Computed values

[MACE-MPA-0 (machine-learned potential)] MoNi6Zn (space group P4/mmm) (remark: without LO-TO splitting): highest zone-center phonon frequency = 245 cm⁻¹